Computed values

At the r2SCAN on HSE06 geometries level, interstitial Si in diamond cubic Si [Fd-3m] (charge +1, spin 1/2, about C3v symmetry, nucleus: Si with 6 Si at 2.41 to 2.53 Å, part of the defect and with the most spin) (remark: this charge is never the stable one) shows a net spin on the atom (in its Voronoi cell) of 0.237 electrons.